{"compound": "CaAu2Ga5", "space_group": "C2/m", "method": "r2SCAN", "interband ε_2 at 0.5 eV": 62, "interband ε_2 at 0.75 eV": 48, "interband ε_2 at 1 eV": 41, "interband ε_2 at 1.25 eV": 43, "interband ε_2 at 1.5 eV": 40, "interband ε_2 at 2 eV": 30}
{"compound": "HfPtGa2", "space_group": "Cmcm", "method": "r2SCAN", "interband ε_2 at 0.5 eV": 26, "interband ε_2 at 0.75 eV": 18, "interband ε_2 at 1 eV": 20, "interband ε_2 at 1.25 eV": 22, "interband ε_2 at 1.5 eV": 30, "interband ε_2 at 2 eV": 21}
{"compound": "Ti3Nb3Pt2", "space_group": "R32", "method": "r2SCAN", "interband ε_2 at 0.5 eV": 84, "interband ε_2 at 0.75 eV": 57, "interband ε_2 at 1 eV": 57, "interband ε_2 at 1.25 eV": 59, "interband ε_2 at 1.5 eV": 50, "interband ε_2 at 2 eV": 38}
{"compound": "Pt2RhIn intermetallic", "space_group": "I4/mmm, no. 139", "method": "r2SCAN", "interband ε_2 at 3 eV": 14, "interband ε_2 at 5 eV": 6.0}
{"compound": "Pd6AuBi", "space_group": "Fm-3m", "method": "r2SCAN", "interband ε_2 at 3 eV": 15, "interband ε_2 at 5 eV": 5.3}
{"compound": "Ba2Au3Zn", "space_group": "Fmmm", "method": "r2SCAN", "interband ε_2 at 0.5 eV": 25, "interband ε_2 at 0.75 eV": 16, "interband ε_2 at 1 eV": 15, "interband ε_2 at 1.25 eV": 17, "interband ε_2 at 1.5 eV": 14, "interband ε_2 at 2 eV": 14}
{"compound": "calcium nickel antimonide CaNi2Sb2", "space_group": "I4/mmm, no. 139", "method": "r2SCAN", "interband ε_2 at 3 eV": 10, "interband ε_2 at 5 eV": 6.8}
{"compound": "ScNiRuZn", "space_group": "Pmmm", "method": "r2SCAN", "interband ε_2 at 3 eV": 15, "interband ε_2 at 5 eV": 9.5}
{"compound": "MgPdGa4 intermetallic", "space_group": "Cmcm, no. 63", "method": "r2SCAN", "interband ε_2 at 3 eV": 13, "interband ε_2 at 5 eV": 4.8}
{"compound": "ordered In0.2Ga0.8", "space_group": "Fmmm, no. 69", "method": "r2SCAN", "interband ε_2 at 3 eV": 4.9, "interband ε_2 at 5 eV": 1.0}
{"compound": "nickel germanide Ni7Ge", "space_group": "P-6m2, no. 187", "method": "r2SCAN", "interband ε_2 at 0.5 eV": 125, "interband ε_2 at 0.75 eV": 71, "interband ε_2 at 1 eV": 40, "interband ε_2 at 1.25 eV": 35, "interband ε_2 at 1.5 eV": 32, "interband ε_2 at 2 eV": 22}
{"compound": "CaCuAu", "space_group": "C2/m", "method": "r2SCAN", "interband ε_2 at 0.5 eV": 65, "interband ε_2 at 0.75 eV": 36, "interband ε_2 at 1 eV": 20, "interband ε_2 at 1.25 eV": 14, "interband ε_2 at 1.5 eV": 14, "interband ε_2 at 2 eV": 18}